Task: estimate the PBEsol result for InAlGa2PAs3 in No. 6 (superlattice with a 3 + 3 repeat).
Answer: atomic volume 23.4 Å³/atom

Task: estimate the AM05 result for SnCr6Ge in No. 187 (superlattice with a 1 + 1 repeat) (remark: doubtful: it includes the strain energy of another functional's geometry).
Answer: formation enthalpy 0.21 eV per atom

Q: What does LAK give for B19 IrW?
A: The electronic density of states near the Fermi level (within about 0.4 eV) is 0.599 states/eV per atom.

Task: estimate the LDA result for a sheet of Ag2BrI (two layers, turned 180°, I over Ag).
Answer: adhesion energy between the two layers 0.171 J/m²

Task: estimate the PBEsol result for NbAsP in No. 10 (superlattice with a 1 + 1 repeat).
Answer: formation enthalpy -0.68 eV per atom

Task: estimate the PBEsol result for Sc2AgCuS4 in No. 17 (superlattice with a 2 + 2 repeat).
Answer: conduction-band effective mass 0.90 m_e

Task: estimate the MACE-MPA-0 (machine-learned potential) result for AgYO2 in No. 194.
Answer: formation enthalpy -2.40 eV per atom

Task: estimate the MACE-MPA-0 (machine-learned potential) result for Zr2SnPt in Amm2 (1 + 1 superlattice).
Answer: bulk modulus B0 114 GPa

Task: estimate the TM result for Sr2MnZnO2S2 in P3m1.
Answer: net magnetic moment μ 0.62 μB per atom

Q: What does r²SCAN give for Ti4Ir in I4/m?
A: The formation enthalpy is -0.48 eV per atom.

Q: What does LDA give for a sheet of PbZnSeTe (two layers, turned 180°, Se over Zn)?
A: The adhesion energy between the two layers is 0.178 J/m².

Task: estimate the LDA result for TaNb3Co4 in I4mm.
Answer: electronic density of states near the Fermi level (within about 0.4 eV) 1.165 states/eV per atom

Q: What does WC give for SnTi2P in No. 194?
A: The computed band-gap energy is 0.00 eV.

Q: What does r²SCAN give for CaSrRb2AsP in No. 25 (superlattice with a 1 + 1 repeat)?
A: The conduction-band effective mass is 0.27 m_e.

Q: What does HSE06 give for bcc tantalum?
A: The electronic density of states near the Fermi level (within about 0.4 eV) is 1.080 states/eV per atom.

Q: What does PBEsol give for LiEuTeF in No. 129 (remark: doubtful)?
A: The conduction-band effective mass is 0.35 m_e.

Task: estimate the vdW-DF2 result for an isolated sheet of SnGeTe2 (parallel-stacked bilayer, Sn on top of Te) (remark: doubtful: the gap is so narrow that the bands may be crossed or inverted).
Answer: computed lowest direct band-gap energy E_dir 0.732 eV

Q: What does PBEsol give for CaSrGe2N2 in No. 11 (superlattice with a 2 + 2 repeat)?
A: The bulk modulus B0 is 80 GPa.

Task: estimate the vdW-DF-cx result for CsRbAgCuTe2 in P-6m2 (2 + 2 superlattice).
Answer: formation enthalpy -0.58 eV per atom

Q: What does PET-MAD-S 1.6 (machine-learned potential) give for W2TiTa in No. 47 (superlattice with a 3 + 3 repeat)?
A: The atomic volume is 16.5 Å³/atom.

Task: estimate the vdW-DF-cx result for Ga2Au6CaBa in No. 99 (superlattice with a 2 + 2 repeat) (remark: doubtful: it includes the strain energy of another functional's geometry).
Answer: formation enthalpy -0.51 eV per atom

Task: estimate the HSE06 result for Al2SbAs in Cmmm (1 + 1 superlattice).
Answer: atomic volume 27.3 Å³/atom

Task: estimate the SG4 result for MgGeSb2 in No. 122.
Answer: formation enthalpy 0.02 eV per atom

Task: estimate the r2SCAN+rVV10 result for Ba2AgIrS4 in C2/m (1 + 1 superlattice).
Answer: atomic volume 25.3 Å³/atom